First-principles data

When Ni(CH3CH(CH3)NCHCHNC(CH3)CH3)(iPr-dad) adsorbed on Ni/Si-terminated NiSi(010) (axes b < a < c) (iPr-dad: 1,4-diisopropyl-1,4-diazabutadiene) is calculated with optB88-vdW//rev-vdW-DF2 (remark: the same calculation in rev-vdW-DF2 missed its lab check; some starts fell apart, so it may be short-lived), the formation energy referenced to solid Ni and gas-phase CH4, NH3 and H2 is 11.66 eV.
We ran CCSD(T)//ωB97X-D3(BJ) on the gas-phase reaction GaF3 + PH3 → Ga(PH2)F2 + HF and found that its heat of reaction ΔH at 298 K is 9.9 kJ mol⁻¹.
When HCl/hydroxylated Y2O3(111) (bixbyite, 0.5 HCl per nm² adsorbed on a surface with 3.1 bridging OH per nm²) (1.94 nm² cell) is calculated with r2SCAN+rVV10, the Bader charge state (average net charge) of newly added Cl attached to 3 Y is -0.83 e and the mean length of the Cl-Y bonds formed by added Cl with Y coordination number 3 is 2.985 Å.
When a C atom (in C16H40N4Ta, which has no bond to the surface; bonded to 2 H, N and C; one of 6 alike) of reacted Ta(NtBu)(NEt2)3 (turned into C16H40N4Ta (with H from the slab, with no bond to the surface)) on Ru(0001), with a full layer of H in fcc hollows (coverage 0.63 per nm²) is calculated with PBEsol ΔSCF on r2SCAN+rVV10 geometries (remark: not checked against measurements; other products may be lower; the hole is probably overscreened in this small cell; a charge-transfer final state, so the main line may lie higher), the core-level C 1s binding-energy shift (relative to C bonded to 2 H, N and C in gaseous Ta(NtBu)(NEt2)3, a mean over 6 such atoms, after adding the adsorbate-free surface's work function) is 1.11 eV.
When an O atom (bonded to 1 In, 1 Ga and 2 Zn at 1.87 to 2.16 Å) in amorphous 1:1:4 indium-gallium-zinc oxide (defect-free, quenched sample 5) is calculated with HSE06 on r2SCAN geometries (remark: such values missed their lab check; a learned potential made the glass), the ¹⁷O NMR quadrupolar coupling parameter C_Q is -2.45 MHz.
When the complex formed by nitrogen incorporated on the oxygen sublattice and nitrogen incorporated on the oxygen sublattice (N_O–N_O) in magnesium oxide (charge -1, spin 1/2, about D2h symmetry, nucleus: O with 6 Mg at 2.08 to 2.14 Å, 3.02 Å from the atom with the most spin, mean of 8 alike) is calculated with hybrid DFT (HSE06), the ¹⁷O principal hyperfine coupling constant (smallest in magnitude) is 0.35 MHz, the ¹⁷O A-tensor eigenvalue of intermediate magnitude is 0.37 MHz, the largest-magnitude principal value of the ¹⁷O hyperfine tensor is -2.14 MHz and the core-polarization contribution to the ¹⁷O isotropic hyperfine coupling constant is 0.52 MHz.
We ran LAK ΔSCF on r2SCAN geometries on an O atom (of a hydroxyl; neighbours Ga at 1.93 Å (which has 5 O), In at 2.30 Å (6 O); H at 0.967 Å; 0.97 Å from the defect) at interstitial H (charge +1; as a hydroxyl; nearest metals Ga at 2.4 Å, In at 2.8 Å, Ga at 2.8 Å, Ga at 3.0 Å and In at 3.1 Å) in amorphous 1:4:1 indium-gallium-zinc oxide (remark: a learned potential made the glass; without the cell's charged background, about 0.2 eV higher per unit of positive charge) and found that its O 1s core-level binding energy shift relative to the O average in the defect-free film is 1.58 eV.
We ran r2SCAN-D4//ωB97X-D3(BJ) on gaseous Fe(NO)2 (name: dinitrosyliron) (remark: not checked against measurements) and found that its adiabatic electron affinity E_ea is 1.72 eV and its vertical photodetachment energy of the anion is 1.77 eV.
We ran ωB97M-V/SMD//B3LYP-D4 with no outer waters on the aqueous conversion of [Au(C2H4NO2)(OH)(H2O)]⁺ (square planar, singlet, ligand bound by 1 amine N and 1 carboxyl O) to [Au(C2H5NO2)(OH)2(H2O)]⁺ (square planar, singlet, ligand bound by 1 amine N, protonated at carboxyl O) (balanced by liquid water; ligand, in any protonation state: glycinate) (remark: not checked against measurements) and found that its ΔG° at 25 °C is 26.1 kJ mol⁻¹.
We ran HSE06 on r2SCAN geometries on an O atom (bonded to 3 Ga at 1.83 to 1.95 Å) (the 3rd highest in coupling of 3 such) in a-In-Ga-O (cation ratio In:Ga = 1:5) (defect-free, quenched sample 7) (remark: such values missed their lab check; a learned potential made the glass) and found that its ¹⁷O NMR quadrupolar coupling parameter C_Q is 4.74 MHz.
We ran rev-vdW-DF2 on the reaction Ir(hfac)(CO)2(g) + 1/2 SiH4(g) → Ir(s) + 1/2 SiH3OC(CF3)(CHC(CF3)(O))(g) + 1/2 Hhfac(g) + 2 CO(g) (Hhfac: hexafluoroacetylacetone (enol), hfac: hexafluoroacetylacetonate) (remark: this method missed its lab check, putting depositions too far uphill) and found that its ΔE_el for the reaction is 0.97 eV, its thermodynamic driving force as ΔG of reaction at 200 °C, each gas at 1 bar is -0.25 eV, its thermodynamic driving force as ΔG of reaction at 300 °C, each gas at 1 bar is -0.49 eV and its thermodynamic driving force as ΔG of reaction at 400 °C, each gas at 1 bar is -0.73 eV.
When polar orthorhombic Hf0.5Zr0.5O2 (space group Pca2_1) with 6.25% of the cations replaced by La and 6.25% by Ta ((001) film at 0% biaxial strain, one quasi-random Hf14Zr14La2Ta2O64 cell, uniform polarization reversal through the tetragonal structure) is calculated with DFT (PBEsol) (remark: not checked against measurements), the ΔE(reversed − initial), same dopant site occupancy is -6.8 meV per formula unit and the c-axis spontaneous polarization, half the polarization change on switching is 51.3 μC/cm².
We ran PBEsol on r2SCAN+rVV10 geometries on the short-circuited TiN(111)/wz-Al0.67Sc0.33N(0001)/TiN(111) heterostructure with each electrode terminated by its Ti plane (8 cation planes thick, ordered alloy with zigzag chains of the rarer cation, rock-salt TiN strained to fit the film, abrupt single-domain model, with 1/3 N removed and 1/3 O added for each outermost cation at its top interface, polarized toward the top interface) (remark: the same calculation in HSE06 missed its lab check; the electrode is strained by up to 5.6%) and found that its φ_Bn at the interface where P points from the electrode into the film is 0.48 eV, its electron Schottky barrier height with polarization pointing toward the interface is 0.64 eV, its hole Schottky barrier height with polarization pointing away from the interface is 2.34 eV and its depth of the valence-band maximum below the electrode Fermi level (P toward the interface) is 2.18 eV.
When an H-occupied O vacancy in amorphous In-Ti oxide with In:Ti = 5:1 (charge -1, with H bonded to In at 1.95 Å, Ti at 1.97 Å, and 2.50 Å from the nearest O) is calculated with DFT (r2SCAN) (remark: a learned potential made the glass; this method's wavenumbers just missed their lab check), the top harmonic frequency among the H vibrations is 1180 cm-1 and the q_Bader(H) is -0.52 e.
When a Zn atom (neighbours O at 2.01, 2.03 and 2.07 Å; H at 1.73 Å; nearest metal Zn at 3.06 Å; 1.73 Å from the defect) at an O vacancy holding one H (charge -1; as H on metal; the missing O was bonded to 1 In and 2 Zn; nearest metals Zn at 1.7 Å, In at 1.9 Å, Zn at 2.0 Å, Zn at 3.1 Å and Zn at 3.4 Å) in amorphous In-Zn oxide (In:Zn = 1:1) is calculated with HSE06 on r2SCAN geometries (remark: such values missed their lab check; a learned potential made the glass; it may ionize in a larger cell; metals trap two of the electrons, and in HSE06 such forms are almost never as stable as charge +1), the ⁶⁷Zn C_Q is 15.3 MHz and the η (EFG) is 0.88.
When CH3NCH2 adsorbed on the Si-terminated Mo3Si(110) surface pre-covered by 8.9 C nm⁻² (1.35 nm² cell) is calculated with rev-vdW-DF2 (remark: the surface itself rearranges; may include a further rebuilding of the surface), the shortest C–Mo bond length between adsorbate and surface is 2.26 Å, the shortest N–Si bond length between adsorbate and surface is 1.72 Å, the longest intra-adsorbate C-H bond length is 1.11 Å and the longest intra-adsorbate C-N bond length is 1.46 Å.
When yttrium-doped HfO2, monoclinic P21/c polymorph, 6.25% cation-site substitution, 1.56% of O sites vacant as compensation (clamped to the polar phase's (111) plane at +2% biaxial strain, in its own lowest orientation, one quasi-random Hf30Y2O63 cell) is calculated with DFT (LDA) (remark: not checked against measurements), the ΔE vs. polar Pca21 film is -9.4 meV per formula unit.
We ran PBE0-D3(BJ) on r2SCAN+rVV10 geometries on the reaction Se-Se + H2O → Se-OH + H-Se of one molecule with one Se-Se bond in amorphous-phase As2Se3 (lowest found in a search over such bonds) (remark: barely checked against measurements; a learned potential made the glass; probably about 0.2 eV too low, to judge by coupled cluster on molecules) and found that its reaction barrier measured from the free molecule and the empty glass is 1.22 eV.
When hydroxylated α-Al2O3(0001), with 15.3 bridging OH per nm², after replacing 10.2 OH per nm² by Br (1.37 nm² cell) is calculated with r2SCAN+rVV10 (remark: a rebuilt layer, which a real surface needn't reach), the mean Bader charge before the modification, lifted surface Al bonded to 3 Br of the added atoms is 2.60 e and the mean Bader charge after the modification, lifted surface Al bonded to 3 Br of the added atoms is 2.44 e.
We ran harmonic transition-state theory on rev-vdW-DF2 on the surface reaction WO2Cl2(ad) → WO2Cl(ad) + Cl(ad) on the Si termination of tetragonal WSi2(112) in the presence of preadsorbed Si (14.5 atoms per nm²) (1.24 nm² cell) (remark: this method missed its lab check on clean surfaces' barriers; the surface itself rearranges; the search may have missed a lower arrangement of the layer; may be too fast, as any rise to the separated fragments isn't counted) and found that its log₁₀ of the forward rate constant k_f (s⁻¹) at 200 °C is 8.2, its log₁₀ of the forward rate constant k_f (s⁻¹) at 300 °C is 8.8 and its log₁₀ of the forward rate constant k_f (s⁻¹) at 400 °C is 9.2.
When w-AlN with 25% of the cation sites occupied by Mg and 25% by Zr (dopants in fully substituted c-axis columns) (stress-free, Al24Mg12Zr12N48 cell, uniform polarization reversal through the layered hexagonal structure) is calculated with DFT (LDA) (remark: the same calculation in r2SCAN+rVV10 missed its lab check; real films switch at far lower fields), the E_c,int from the path's maximum slope, forward direction is 7.2 MV/cm and the theoretical intrinsic coercivity from the steepest slope of the polarization-reversal path, backward is 7.3 MV/cm.
We ran r2SCAN-D4/SMD//B3LYP-D4 on the reaction in which H2O2 oxidizes the Si-Si bond of the silicon model cluster SiH(SiH3)2-SiH3 in water (2 further explicit waters, etchant at 1 mol/L, multistep oxidation) (remark: this method missed its lab check; the change with temperature is unreliable) and found that its log10 of the Eyring rate constant per bond (s⁻¹) at 80 °C and 1 M etchant is -6.3.
When molybdenum incorporated on the gallium sublattice (Mo_Ga) in gallium phosphide (net spin 1 μB at charge 0 and 0 μB at charge -1) is calculated with hybrid DFT (HSE06) (remark: such values missed their lab check), the E(q = 0, R_eq of q = -1) − E(q = 0, R_eq of q = 0) is 0.09 eV, the S (q = 0, from the q = -1 geometry) is 3.1, the accepting-mode phonon energy ħΩ for charge state 0, along the 0/-1 configuration coordinate is 24 meV, the E(q = -1, R_eq of q = 0) − E(q = -1, R_eq of q = -1) is 0.09 eV, the S (q = -1, from the q = 0 geometry) is 3.1 and the accepting-mode phonon energy ħΩ for charge state -1, along the 0/-1 configuration coordinate is 24 meV.
We ran HSE06 on r2SCAN geometries on Au_Al at the Al core of the 30° Shockley partial dislocation in aluminum antimonide (F-43m, no. 216) (Burgers vector 1/6⟨112⟩, line along ⟨110⟩, glide plane (111), core structure: glide set, with its core atoms paired along the line, one defect per 17.5 Å of line) (remark: the same calculation in r2SCAN missed its lab check in Si) and found that its binding energy to the dislocation (positive = attractive) at a Fermi level 0.28 eV above the VBM is 1.48 eV and its binding energy to the dislocation (positive = attractive) at a Fermi level 1.35 eV above the VBM is 0.01 eV.